First-principles data

Sc<sub>2</sub>YCeO<sub>6</sub> (Pmn2<sub>1</sub>) by the free ion's multiplets → free f ion's effective moment at 300 K 2.6 μB
WFe<sub>2</sub>Br<sub>12</sub> (P-31m) by r²SCAN+rVV10 → calculated least direct gap 0.99 eV